trigonal Pt₅S₂Se₈ (P3̄m1, #164), neutral Pt_Se center (site 2 of 4), 45-atom host supercell / DFT (LDA) / density of states within about 0.4 eV of the Fermi level: 0.237 states/eV per atom
monoclinic Hf₂ZrTiSi₈ (Pm, #6), neutral Zr_Hf center (site 2 of 2), 24-atom host supercell / DFT-PBEsol / density of states within about 0.4 eV of the Fermi level: 0.243 states/eV per atom
orthorhombic Zn₂Al₃ (Immm, #71), (010) slab, film 7.1 angstroms in thickness / DFT-PBEsol / work function: 4.14 eV
galena (PbS) (Fm3̄m, #225), neutral Fᵢ center, S-rich environment, 32 atoms per supercell / DFT-r2SCAN (remark: doubtful: it includes the strain energy of another functional's geometry) / formation energy: -2.09 eV